Calculated properties

With HSE06 hybrid DFT, we obtain for a germanium dangling bond back-bonded to three germanium atoms near the interface of Al2O3 with Ge(001) (0.6 Å into the Ge from interface 2, the lower (001) face of Ge against Al2O3, total charge 0, reaction: among the atoms of Ge• + HCl, a step that breaks O-Al, Al-Cl, O-H and Al-Cl and forms Ge-Cl, Ge-H and Al-O) (remark: one path at one site in one model; a more direct path may be much lower; not checked against measurements) an activation barrier in the forward direction of 2.86 eV and a reverse reaction barrier of 0.76 eV.
With LAK on r2SCAN geometries, we obtain for a Ga atom (bonded to 4 O at 1.82 to 1.89 Å) in amorphous ternary oxide containing gallium and zinc in a mole ratio of 1 to 2 (no defects, quench #6) (remark: such values missed their lab check; a learned potential made the glass) a gallium-71 quadrupolar coupling C_Q of -11.1 MHz.
Calculations on the reaction SiH2I2* → SiH2I* + I* on Ni-terminated δ-Ni2Si(100) (axes b < a < c) precovered with 13.4 Si per nm² (1.05 nm² cell) with optB88-vdW//rev-vdW-DF2 (remark: the same calculation in rev-vdW-DF2 missed its lab check on clean surfaces' barriers; the surface itself rearranges; the saddle is mainly another motion than the bond's breaking; it binds differently on the clean surface) yield a ΔETS relative to the clean surface (gas-phase reference for both) of 1.86 eV.
Calculations on an O atom (bonded to 1 In, 2 Ga and 1 Zn at 1.86 to 2.31 Å) in amorphous In-Ga-Zn-O (In:Ga:Zn = 1:4:1) (no defects, quench #4) with LAK on r2SCAN geometries (remark: such values missed their lab check; a learned potential made the glass) yield an electric quadrupole coupling constant C_Q of the O-17 nucleus of -3.30 MHz.
With HSE06 hybrid DFT, we obtain for copper substituting for boron in cubic BAs in F-43m (lowest-energy configuration for each charge state) (remark: not checked against measurements) a formation enthalpy change ΔHf of the defect (q = -1, EF = E_VBM) at -1.5% hydrostatic volumetric strain of 158 meV, a formation enthalpy change ΔHf of the defect (q = -1, EF = E_VBM) at +1.5% hydrostatic volumetric strain of -155 meV, a ΔEf at -2% biaxial strain in the (001) plane, lowest-energy defect orientation, q = -1, EF = E_VBM of 113 meV, a ΔEf at +2% biaxial strain in the (001) plane, lowest-energy defect orientation, q = -1, EF = E_VBM of -668 meV and a ΔE_form (+1% strain, uniaxial stress ∥ [110], q = -1, EF at VBM, most stable orientation) of -165 meV.
With PBE0-D3(BJ)/SMD//B3LYP-D4, we obtain for H3O⁺-mediated In–O bond hydrolysis in InF2(H2O)–OIn(OH)2(H2O) (In2O3 cluster model) in aqueous solution (hydrolysis reaction, 3 additional explicit waters, etchant concentration 1 mol/L) (remark: this method missed its lab check; includes the metal's uptake of water; the metal may hold too few waters; forms with a further bridge, which can be much lower, were left out) a ΔG‡ (In–O cleavage, 25 °C, vs. separated reactants) of -38.4 kJ/mol and a relative free energy of the product complex (PC) at 25 °C, with the sum of the isolated reactants set to zero of -61.3 kJ/mol.
Calculations on the reaction of the SiGe model cluster Ge(SiH3)3-SiH3 with OH⁻ and N(CH3)4⁺ in water that breaks the Ge–Si bond (extra explicit H2O: 3, etchant: 1 mol/L, preassociated, pathway: direct, no adduct) with r2SCAN-D4/SMD//B3LYP-D4 (remark: this method missed its lab check; the change with temperature is unreliable; ωB97M-V's barriers for Ge and SiGe are far above those from measured etch rates) yield a base-10 logarithm of the per-bond Eyring rate in s⁻¹ at 80 °C and a pre-associated etchant concentration of 1 mol L⁻¹ of -6.2.
Calculations on an H atom (neighbours Ga at 1.63 Å (which has 4 O), In at 1.96 Å (5 O); nearest O at 2.53 and 2.58 Å) at an O vacancy holding one H (charge +1; as H on metal; the missing O was bonded to 1 In, 2 Ga and 1 Zn; nearest metals Ga at 1.8 Å, In at 2.0 Å, Ga at 2.6 Å, Zn at 3.1 Å and Ga at 3.2 Å) in amorphous In-Ga-Zn-O (In:Ga:Zn = 3:2:1) with LAK on r2SCAN geometries (remark: such values missed their lab check, which had only other elements; a learned potential made the glass) yield an electric quadrupole coupling constant C_Q of the ²H nucleus of 0.071 MHz and an asymmetry parameter η of the electric field gradient tensor of 0.25.
With ωB97M-V/SMD//B3LYP-D4, we obtain for the Si–H bond-breaking reaction of Si(OSiH3)(SiH3)2–H, a cluster model for native SiO_x on Si, with HF2⁻(aq) (explicit solvation by 3 further H2O, 1 mol dm⁻³ etchant, by an associative mechanism) (remark: this method missed its lab check; no saddle was found, so a constrained structure stands in for it) a Gibbs free energy of the first transition state (Si-F bond formation) relative to the separated reactants at 25 °C of 29.8 kJ/mol.
Calculations on a vacant In site paired with a Mo-on-In substitution (Va_In–Mo_In) in cubic In2O3 (charge +1, spin 1/2, on the In site with 6 O at a mean 2.18 Å and the In site with 6 O at a mean 2.19 Å, about C1 symmetry, nucleus: Mo with 6 O at 1.75 to 2.20 Å, part of the defect, 5.45 Å from the atom with the most spin) with HSE06 hybrid DFT (remark: this charge is never the stable one) yield a Voronoi atomic spin population ρ of 0.000 electrons.
Calculations on a Bi-on-Si substitution (Bi_Si) in sinoite (Si2N2O) (charge 0, spin 1/2, about C1 symmetry, nucleus: Si with 1 O at 1.61 Å and 3 N at 1.68 to 1.75 Å, 4.83 Å from the atom with the most spin) with HSE06 hybrid DFT (remark: the isotropic part lacks core polarization) yield an isotropic part of the ²⁹Si hyperfine tensor of 7.04 MHz and an axial component b of the ²⁹Si hyperfine tensor (A∥ = a + 2b) of -1.31 MHz.
Calculations on subsurface interstitial F under the Si/Ti-terminated C54-TiSi2(131) surface (axes a < b < c, the most weakly bound atom of an adsorbed layer of 9.5 F atoms/nm² (7 per cell), with the others left on the surface, most stable site 2.15 to 4.3 Å deep) with rev-vdW-DF2 (remark: metastable, as a structure with a displaced host atom lies lower) yield a height of F relative to the top atomic plane of the clean surface of -3.74 Å, a closest fluorine–silicon contact distance of 1.81 Å, a closest fluorine–titanium contact distance of 2.04 Å, a r(F···F) to the closest other F in the layer of 5.22 Å and a QTAIM charge of F of -0.94 e.